cubic SnRuGe [F-43m] by DFT-PBEsol -> min. optical phonon freq. at Γ (imag. as negative) 130.8 1/cm
rhombohedral MgHfN2 [R-3m] by DFT-PBEsol -> min. optical phonon freq. at Γ (imag. as negative) 163.5 1/cm